La2GeSiO7 [Cm] by DFT (r2SCAN) -> enthalpy of formation -3.09 eV/atom
rhombohedral N5NbTi4 [#166], +1.6% [0001] uniaxial strain, lateral dimensions fixed by DFT (PBEsol) -> ⟨dNN⟩ 2.122 Å, minimum first-shell distance around Nb 2.204 Å, maximum distance from Nb to its first-shell neighbors 2.204 Å
stannite copper cadmium germanium selenide [#121], biaxially strained by +0.75% in the (110) plane by PET-OMAD-S (machine-learned potential) -> volume per atom 22.8 Å3/atom
trigonal S3Se7Sn5 [#156], biaxially strained by -3% in the (0001) plane by r2SCAN+D3(BJ) -> volume per atom 24.3 Å3/atom
orthorhombic C3GePb4 [#38] by DFT (PBEsol) -> maximum distance from Ge to its first-shell neighbors 2.601 Å
orthorhombic vanadium(III) oxychloride [#59] by r2SCAN+D3(BJ) (remark: without LO-TO splitting) -> ω_max(Γ) 588 1/cm
orthorhombic GePd4Si [#31] by DFT (PBEsol) -> volume per atom 14.4 Å3/atom
orthorhombic Si4VW3 [#25] by PET-OMAD-S (machine-learned potential) (remark: without LO-TO splitting) -> ω_max(Γ) 444 1/cm